Computed values

Ni4SiGe3 in Pm, +3.6% shear strain between [001] and [010]
functional: PET-OMat-S (machine-learned potential)
energy relative to the unstrained cell: 3.856 meV/atom
shear stress: 2.591 GPa

BaAl2SnO6 in I-42m
functional: DFT (r2SCAN)
mean electron mass: 0.32 electron masses

V2WMoS8 in P-6m2
functional: RPBE
net moment: 0.13 μB per atom

AuIn in Pm-3m
functional: DFT (PBE)
energy of formation: -0.10 eV per atom
experimental value: AuIn (phase not stated): formation enthalpy = -10.8 kcal/mol (298.15 K)

Ca2MnNiO6 in P4/mmm
functional: DFT (PBEsol)
energy of formation: -1.98 eV per atom

Lu6Co2Al in Immm
functional: DFT (PBE)
largest spin moment on one atom: 0.000 μB

HfCd2 in P6_3/mmc, -1% biaxial strain in the (0001) plane
functional: PET-MAD-S 1.6 (machine-learned potential)
volume: 20.4 Å³ per atom

CdAl7 in P4/mmm
functional: PET-OMat-S (machine-learned potential)
volume: 17.4 Å³ per atom

NdFeNi4 in P-6m2, at 8 GPa
functional: DFT (PBEsol)
lattice constant a: 4.787 Å
lattice constant c: 3.865 Å
density: 9.413 g/cm³
mean distance to the nearest neighbour: 2.441 Å
shortest distance from Ni to its first shell of neighbours: 2.376 Å
longest distance from Ni to its first shell of neighbours: 2.394 Å

Sr2GaNbO6 in P4/mmm
functional: SevenNet-l3i5 (machine-learned potential)
shear modulus (Hill average): 86.07 GPa
Young's modulus (Hill average): 217.5 GPa
elastic constant C11: 307.7 GPa
elastic constant C12: 92.21 GPa
elastic constant C13: 92.62 GPa
elastic constant C33: 223.0 GPa

Hf2N2S in P63/mmc, -3% biaxial strain in the (0001) plane
functional: RPBE
hole mass (harmonic mean over directions): 0.433 m_e

Li3CrS4 in P-43m
functional: DFT (PBEsol)
bulk modulus: 12 GPa

Pt3PdGeSi3 in Pm, -1% uniaxial strain along [010]
functional: DFT (r2SCAN)
longest distance from Pt to its first shell of neighbours: 3.017 Å
mean transverse strain: 0.342 %

C14 Laves phase TiFe2 in P63/mmc, -2.4% biaxial strain in the (0001) plane, other dimensions held
functional: DFT (r2SCAN)
remark: doubtful
net moment: 0.93 μB per atom

Ni6BSi2 in P-62m, +1.6% biaxial strain in the (10-10) plane, other dimensions held
functional: DFT (PBE)
density of states within about 0.2 eV of the Fermi level: 0.472 states/eV per atom
energy relative to the unstrained cell: 7.166 meV/atom
mean in-plane stress, positive in tension: 6.687 GPa

Cd2MnSeTe2 in Imm2
functional: DFT (PBEsol)
largest spin moment on one atom: 4.245 μB

Cu2O in Pn-3m, +2.4% biaxial strain in the (001) plane
functional: GW (G0W0 from PBE)
computed smallest direct gap: 0.917 eV
experimental value: unstrained Cu2O (cuprite, Pn-3m): band gap = 2.06 eV

Si5GeN8 in Pm
functional: DFT (PBE)
lattice constant a: 7.721 Å
lattice constant b: 2.956 Å
lattice constant c: 7.745 Å
density: 3.518 g/cm³
mean distance to the nearest neighbour: 1.750 Å
β of the conventional cell: 119.8 °

FePd in R-3m
functional: MACE-MPA-0 (machine-learned potential)
elastic constant C44: 54.04 GPa

GaScO3 in R3c, +1.6% uniaxial strain along [11-20], other dimensions held
functional: DFT (PBE)
energy relative to the unstrained cell: 2.357 meV/atom
uniaxial stress, positive in tension: 4.675 GPa

TiMoN2 in P6_3/mmc, -2% biaxial strain in the (0001) plane
functional: DFT (LDA)
density of states within about 0.2 eV of the Fermi level: 0.331 states/eV per atom
energy relative to the unstrained cell: 18.63 meV/atom
mean in-plane stress, positive in tension: -16.26 GPa

TiTaNbN3 in C2/m
functional: DFT (r2SCAN)
energy of formation: -1.41 eV per atom

In3AuSn in Cm
functional: DFT (PBEsol)
lattice constant a: 22.10 Å
lattice constant b: 3.498 Å
lattice constant c: 3.138 Å
density: 9.129 g/cm³
mean distance to the nearest neighbour: 3.005 Å
β of the conventional cell: 98.10 °

K2ZnC2O6 in R-3m
functional: DFT (PBEsol)
volume: 12.0 Å³ per atom